First-principles data

[DFT-LDA] ordered AlSb0.5P0.5 [P-4m2] (remark: doubtful: it includes the strain energy of another functional's geometry): enthalpy of mixing ΔH_mix from the F-43m end members AlP and AlSb = 69.46 meV atom⁻¹
[PET-OMat-S (machine-learned potential)] TbYAl8 [Imm2]: formation energy from the elements = -0.35 eV atom⁻¹